When an ordered monolayer of the phosphonic acid C11H26NO3P (R-PO(OH)2 → RPO3H* + H*, R = 11-aminoundecyl, H* on a surface anion) on bare ($\bar{1}$11)-oriented monoclinic HfO$_{2}$ surface (2.29 molecules/nm², 1 per cell) is calculated with rev-vdW-DF2 (remark: this kind of calculation missed its lab check; such changes were mostly too negative; protons moved, so the layer isn't quite the equation's product), the change in work function on coating (the step in the vacuum level, with no band bending) is -1.92 eV.
When an ordered monolayer of the carboxylic acid C13H23F3O2 (R-COOH → RCOO* + ½ H2, R = 12,12,12-trifluorododecyl) on bare Mo(110) surface (4.09 molecules/nm², 2 per cell) is calculated with BEEF-vdW on rev-vdW-DF2 geometries (remark: this kind of calculation missed its lab check; such changes were mostly too negative; a carboxylate has bent over, and binds through its carbon too), the change in work function on coating is 0.56 eV.
We ran BEEF-vdW on rev-vdW-DF2 geometries on an ordered monolayer of the phosphonic acid C10H6F17O3P (R-PO(OH)2 → RPO3* + H2, R = 1H,1H,2H,2H-perfluorodecyl) on bare Cu(100) surface (3.16 molecules/nm², 1 per cell) (remark: this kind of calculation missed its lab check; such changes were mostly too negative) and found that its change in work function on coating is 1.87 eV.
When an ordered monolayer of the silanetriol C12H28O3Si (O-H* + R-Si(OH)3 → O-Si(OH)2R* + H2O, R = dodecyl) on (0001)-oriented β-Si$_{3}$N$_{4}$ functionalized with OH (6.0 nm⁻²) and NH (6.0 nm⁻²) (2 molecules/nm², 1 per cell) is calculated with BEEF-vdW on rev-vdW-DF2 geometries (remark: this kind of calculation missed its lab check; such changes were mostly too negative; the silanes aren't cross-linked), the change in work function on coating (the step in the vacuum level, with no band bending) is -1.40 eV.
We ran BEEF-vdW on rev-vdW-DF2 geometries on an ordered monolayer of the thiol C11H25NS (R-SH → RS* + H*, R = 11-aminoundecyl, H* on a surface anion) on bare α-Al2O3(0001) (3.41 molecules per nm², 2 per cell) (remark: this kind of calculation missed its lab check; such changes were mostly too negative) and found that its change in work function on coating (the step in the vacuum level, with no band bending) is 1.41 eV.
When an ordered monolayer of the thiol C12H23F3S (R-SH → RS* + H*, R = 12,12,12-trifluorododecyl, H* on a surface anion) on TiO$_{2}$(101) (anatase, clean surface) (2.58 molecules/nm², 1 per cell) is calculated with BEEF-vdW on rev-vdW-DF2 geometries (remark: this kind of calculation missed its lab check; such changes were mostly too negative; protons moved, so the layer isn't quite the equation's product), the change in work function on coating (the step in the vacuum level, with no band bending) is -0.64 eV.
We ran r2SCAN+rVV10 on rev-vdW-DF2 geometries on an ordered monolayer of the alkyne C10H18 (R-C≡CH → RCC* + ½ H2, R = octyl) on adsorbate-free TiN(100) (4.48 molecules/nm², 2 per cell) (remark: this kind of calculation missed its lab check; such changes were mostly too negative) and found that its change in work function on coating is 0.85 eV.
When an ordered monolayer of the thiol C6H5F9S (R-SH → RS* + H*, R = 1H,1H,2H,2H-perfluorohexyl, H* on a surface anion) on adsorbate-free Cu$_{2}$O(111) (2.15 molecules/nm², 2 per cell) is calculated with BEEF-vdW on rev-vdW-DF2 geometries (remark: this kind of calculation missed its lab check; such changes were mostly too negative; a non-stoichiometric surface may be more stable; includes a rearrangement of the surface), the change in work function on coating (the step in the vacuum level, with no band bending) is -0.16 eV.
When an ordered monolayer of the thiol C4H10S (R-SH → RS* + H*, R = butyl, H* on a surface anion) on bare rutile SnO2(110) (3.11 molecules/nm², 2 per cell) is calculated with r2SCAN+rVV10 on rev-vdW-DF2 geometries (remark: this kind of calculation missed its lab check; sensitive to the slab's thickness; such changes were mostly too negative), the change in work function on coating (the step in the vacuum level, with no band bending) is -1.37 eV.
We ran optB88-vdW on rev-vdW-DF2 geometries on an ordered monolayer of the phosphonic acid C12H27O3P (R-PO(OH)2 → RPO3* + H2, R = dodecyl) on bare Ta(110) (3.72 molecules per nm², 2 per cell) (remark: this kind of calculation missed its lab check; such changes were mostly too negative; noisy by about 0.05 eV) and found that its change in work function on coating is -2.38 eV.
We ran BEEF-vdW on rev-vdW-DF2 geometries on an ordered monolayer of the alcohol C4H10O (R-OH → RO* + H*, R = butyl, H* on a surface anion) on bare (001)-oriented monoclinic WO$_{3}$ surface (3.69 molecules/nm², 2 per cell) (remark: this kind of calculation missed its lab check; such changes were mostly too negative; protons moved, so the layer isn't quite the equation's product) and found that its change in work function on coating (the step in the vacuum level, with no band bending) is -2.02 eV.
We ran r2SCAN+rVV10 on rev-vdW-DF2 geometries on an ordered monolayer of the aminosilane C22H49NSi (O-H* + R-SiMe2(NMe2) → O-SiMe2R* + HNMe2, R = octadecyl) on α-quartz SiO2(0001) with 9.7 geminal silanols per nm² (3.25 molecules per nm², 2 per cell) (remark: this kind of calculation missed its lab check; such changes were mostly too negative) and found that its change in work function on coating (the step in the vacuum level, with no band bending) is -1.23 eV.
We ran BEEF-vdW on rev-vdW-DF2 geometries on an ordered monolayer of the phosphonic acid C11H25O4P (R-PO(OH)2 → RPO3H* + ½ H2, R = 11-hydroxyundecyl) on bare Co(0001) (4.76 molecules per nm², 1 per cell) (remark: this kind of calculation missed its lab check; such changes were mostly too negative) and found that its change in work function on coating is -1.08 eV.
We ran r2SCAN+rVV10 on rev-vdW-DF2 geometries on an ordered monolayer of the phosphonic acid C6H7O3P (R-PO(OH)2 → RPO3H* + ½ H2, R = phenyl) on bare Au(111) surface (3.43 molecules/nm², 1 per cell) (remark: this kind of calculation missed its lab check; such changes were mostly too negative; without the herringbone reconstruction) and found that its change in work function on coating is -0.70 eV.
When an ordered monolayer of the alkyne C12H5F17 (Si-H* + R-C≡CH → Si-CH=CHR*, R = 1H,1H,2H,2H-perfluorodecyl) on H-passivated Si(111) surface with one H per top-layer Si (2.23 molecules/nm², 2 per cell) is calculated with rev-vdW-DF2 (remark: this kind of calculation missed its lab check; such changes were mostly too negative), the change in work function on coating (the step in the vacuum level, with no band bending) is -0.23 eV.
We ran BEEF-vdW on rev-vdW-DF2 geometries on an ordered monolayer of the alkyne C8H6 (R-C≡CH → RCC* + ½ H2, R = phenyl) on bare W(110) (3.54 molecules per nm², 1 per cell) (remark: this kind of calculation missed its lab check; such changes were mostly too negative) and found that its change in work function on coating is -0.87 eV.